First-principles data

Task: estimate the r²SCAN result for Y3Pt8Cu [R3m].
Answer: absorption of a small sphere in water (400 to 700 nm) 14 μm²/μm³ and absorption of a small sphere in water (700 to 1350 nm) 5.6 μm²/μm³

Task: estimate the r²SCAN result for Zn2PdZr2 [P4/mbm, no. 127].
Answer: absorption of a small sphere in water (400 to 700 nm) 16 μm²/μm³ and absorption of a small sphere in water (700 to 1350 nm) 5.7 μm²/μm³

Q: What does r²SCAN give for Al5Zn3Ca2 [Ibam, no. 72]?
A: The absorption of a small sphere in water (400 to 700 nm) is 11 μm²/μm³ and the absorption of a small sphere in water (700 to 1350 nm) is 5.4 μm²/μm³.

Task: estimate the r²SCAN result for HfIr2Pt [P4/mmm].
Answer: absorption of a small sphere in water (400 to 700 nm) 8.2 μm²/μm³ and absorption of a small sphere in water (700 to 1350 nm) 4.6 μm²/μm³

Task: estimate the r²SCAN result for RhNb3Ta4 [P4/mmm, no. 123].
Answer: absorption of a small sphere in water (400 to 700 nm) 16 μm²/μm³ and absorption of a small sphere in water (700 to 1350 nm) 3.1 μm²/μm³

Task: estimate the r²SCAN result for SnAuSr2 [P4/mmm, no. 123].
Answer: absorption of a small sphere in water (400 to 700 nm) 30 μm²/μm³ and absorption of a small sphere in water (700 to 1350 nm) 5.4 μm²/μm³

Task: estimate the r²SCAN result for Nb6Mo5Ga [Immm].
Answer: absorption of a small sphere in water (400 to 700 nm) 10 μm²/μm³ and absorption of a small sphere in water (700 to 1350 nm) 3.1 μm²/μm³

Q: What does r²SCAN give for Nb2RhIr9 [P4/mmm]?
A: The absorption of a small sphere in water (400 to 700 nm) is 7.7 μm²/μm³ and the absorption of a small sphere in water (700 to 1350 nm) is 3.1 μm²/μm³.

Q: What does r²SCAN give for Al2Au2AgSr [P-3m1, no. 164]?
A: The absorption of a small sphere in water (400 to 700 nm) is 23 μm²/μm³ and the absorption of a small sphere in water (700 to 1350 nm) is 2.7 μm²/μm³.

Task: estimate the r²SCAN result for Y5Rh4Au [P4/mmm].
Answer: absorption of a small sphere in water (400 to 700 nm) 25 μm²/μm³ and absorption of a small sphere in water (700 to 1350 nm) 5.8 μm²/μm³

Task: estimate the r²SCAN result for TaHfB3 [Cmcm, no. 63].
Answer: absorption of a small sphere in water (400 to 700 nm) 13 μm²/μm³ and absorption of a small sphere in water (700 to 1350 nm) 5.0 μm²/μm³

Q: What does r²SCAN give for SrLaPt2P2 [P63/mmc]?
A: The absorption of a small sphere in water (400 to 700 nm) is 19 μm²/μm³ and the absorption of a small sphere in water (700 to 1350 nm) is 5.5 μm²/μm³.

Q: What does r²SCAN give for Sn3Ga2Ba [P6/mmm, no. 191]?
A: The absorption of a small sphere in water (400 to 700 nm) is 12 μm²/μm³ and the absorption of a small sphere in water (700 to 1350 nm) is 2.4 μm²/μm³.

Q: What does r²SCAN give for RhNi2Sc [P4/mmm, no. 123]?
A: The absorption of a small sphere in water (400 to 700 nm) is 10 μm²/μm³ and the absorption of a small sphere in water (700 to 1350 nm) is 4.8 μm²/μm³.

Task: estimate the r²SCAN result for Zn2AgCa5 [I4/mcm, no. 140].
Answer: absorption of a small sphere in water (400 to 700 nm) 62 μm²/μm³ and absorption of a small sphere in water (700 to 1350 nm) 4.6 μm²/μm³

Q: What does r²SCAN give for ZnPdMg6Ba2 [Fm-3m, no. 225]?
A: The absorption of a small sphere in water (400 to 700 nm) is 17 μm²/μm³ and the absorption of a small sphere in water (700 to 1350 nm) is 5.6 μm²/μm³.

Q: What does r²SCAN give for RuSc2Ge [P4/mmm, no. 123]?
A: The absorption of a small sphere in water (400 to 700 nm) is 14 μm²/μm³ and the absorption of a small sphere in water (700 to 1350 nm) is 4.4 μm²/μm³.

Task: estimate the r²SCAN+rVV10 result for Ag3Br3F [Cmcm, no. 63].
Answer: absorption of a small sphere in water (400 to 700 nm) 5.6 μm²/μm³ and absorption of a small sphere in water (700 to 1350 nm) 25 μm²/μm³

Task: estimate the r²SCAN result for PtPdV6 [Pm-3, no. 200].
Answer: absorption of a small sphere in water (400 to 700 nm) 11 μm²/μm³ and absorption of a small sphere in water (700 to 1350 nm) 2.6 μm²/μm³

Task: estimate the r²SCAN result for Pd4LaSi2 [P42/mnm, no. 136].
Answer: absorption of a small sphere in water (400 to 700 nm) 19 μm²/μm³ and absorption of a small sphere in water (700 to 1350 nm) 5.6 μm²/μm³

Q: What does r²SCAN give for MnMgCu2S4 [I-42m, no. 121]?
A: The absorption of a small sphere in water (400 to 700 nm) is 7.5 μm²/μm³ and the absorption of a small sphere in water (700 to 1350 nm) is 27 μm²/μm³.

Q: What does r²SCAN give for Pt2RuTa3 [Pmma, no. 51]?
A: The absorption of a small sphere in water (400 to 700 nm) is 12 μm²/μm³ and the absorption of a small sphere in water (700 to 1350 nm) is 4.0 μm²/μm³.

Task: estimate the r²SCAN result for Ca3Ni4Si4 [Immm].
Answer: absorption of a small sphere in water (400 to 700 nm) 27 μm²/μm³ and absorption of a small sphere in water (700 to 1350 nm) 7.0 μm²/μm³

Task: estimate the r²SCAN result for AuIrBa2 [P21/m, no. 11].
Answer: absorption of a small sphere in water (400 to 700 nm) 18 μm²/μm³ and absorption of a small sphere in water (700 to 1350 nm) 8.8 μm²/μm³